| Formula | Space group | Functional | Result |
|---|---|---|---|
| rubidium hexafluorobismuthate | R3̄ | r²SCAN+rVV10 | formation energy per atom -2.44 eV per atom |
| AgSiY(112̄1) surface | P6̄2m | r2SCAN | surface formation energy 1.29 J/m^2 |
| ClHLa | R3̄m | r²SCAN+rVV10 | net spin moment 0.00 μB per atom |
| AlLaMgS₄ | Ama2 | r2SCAN | average volume per atom 23.0 Å³/atom |
| As₂BaV₂ | I4/mmm | r2SCAN | density 5.81 g cm⁻³; decomposition energy (negative if stable) -9 meV per atom; cohesive energy (E_coh) 4.30 eV per atom; electronic density of states at the Fermi level N(EF) 0.42 per eV per atom |
| CoMnO₆Sr₂ | P4/mmm | r²SCAN+U | net spin moment 0.00 μB per atom |
| GePt₂ | I4/mmm | r2SCAN | formation energy per atom -0.43 eV per atom |
| Hf₂NiS₆ | P3̄m1 | HSE06 | calculated direct gap Eg^dir 0.80 eV |